Calculated properties

Compound  System  Theory  Remark  Result
alpha-cristobalite SiO2 (101) surface bearing 4.9 F per square nanometre  etch step (*O)3SiF + CF3(g) → (*O)2SiF• + *OCF3 (CF3• breaking the Si-O back bond, from the O side), 1.63 nm² cell  transition-state theory on ωB97M-V//r2SCAN+rVV10  r2SCAN+rVV10 missed its lab check on barriers; semilocal DFT tends to lower or remove radicals' barriers  log10 of the rate of crossing the barrier in s⁻¹ (from the gas at 1 Torr, per free site, 25 °C) -52.1; log10 of the rate of crossing the barrier in s⁻¹ (from the gas at 1 Torr, per free site, 250 °C) -29.2; log10 of the rate of crossing the barrier in s⁻¹ (from the gas at 1 Torr, per free site, 600 °C) -16.8; log10 of the rate constant of crossing the barrier in s⁻¹ (from the adsorbed state, 25 °C) -44.7; log10 of the rate constant of crossing the barrier in s⁻¹ (from the adsorbed state, 250 °C) -20.8
monoclinic hafnium(IV) oxide  gold incorporated on the hafnium sublattice, charge +1, atom: O with 1 Au at 1.98 Å and 2 Hf at 2.10 to 2.13 Å, 2.0 Å from the defect  r2SCAN ΔSCF  such values missed their lab check  initial-state part of the O 1s shift (relative to the same site in the perfect crystal) 1.68 eV
low-density non-crystalline InGaZnO4 (mass density 4.75 g/cm³)  In atom (bonded to 5 O; 3.79 Å from the defect) at an O vacancy holding two H (charge 0; as two H on metals; the missing O was bonded to 2 In, 1 Ga and 1 Zn; nearest metals Zn at 2.0 Å, Ga at 2.4 Å, In at 2.5 Å, In at 2.5 Å and Ga at 3.3 Å)  r2SCAN meta-GGA  such values missed their lab check, which had only other elements; a learned potential made the glass  quadrupole coupling C_Q of ¹¹⁵In 338 MHz; field-gradient asymmetry η 0.20
bare Mo(110)  reaction BuCCH → C6H9* + H* (by C-H scission; BuCCH = 1-hexyne), 1.12 nm² cell  optB88-vdW//r2SCAN+rVV10  not checked against measurements  reaction energy (from the separated reactants to the adsorbed products) -4.14 eV
(2×2)-O/Ru(0001) (0.25 ML, hcp hollow)  C atom (bonded to 2 H, C and S) of intact adsorbed HexSH, coverage 0.99 per nm²  r2SCAN ΔSCF on r2SCAN+rVV10 geometries  its lab check passed, but had no case like this  core-level C 1s binding energy (from the Fermi level, calibrated to one measured line) 284.87 eV
the reaction Ta(N(CH3)2)(NH2)* + H* → Ta(NH2)* + HN(CH3)2* on N-terminated ε-TaN(10-11)  -  optB88-vdW//rev-vdW-DF2  the same calculation in rev-vdW-DF2 missed its lab check  activation barrier from the separately adsorbed reactants 2.31 eV
isolated system of one neutral selenium atom and one neutral mercury atom  lowest electronic state found, relative to the separate atoms  scalar-relativistic LDA  not checked against measurements  interaction energy (1.4 Å apart) 34.20 eV; interaction energy (1.5 Å apart) 21.10 eV; interaction energy (1.6 Å apart) 12.61 eV; interaction energy (1.8 Å apart) 3.613 eV; interaction energy (2 Å apart) 0.092 eV; interaction energy (2.2 Å apart) -1.015 eV